Formula; Symmetry; System; Theory; Remark; Result
ZrTaN3; R-3, #148; wavelength: 355, thickness: 2000, diameter: 80, bias: 5, gap: HSE06, bands: semilocal, electron mobility: 31.5, hole mobility: 14.5; a device simulation on DFT inputs; with an input set by hand; "electron drift mobility in the photodiode 31.5 cm² V⁻¹ s⁻¹; μp in the photodiode 14.5 cm² V⁻¹ s⁻¹"
HfTa2; P-3m1, #164; -; r2SCAN+D4; -; "shear modulus μ 53 GPa; Young's modulus of elasticity 144 GPa"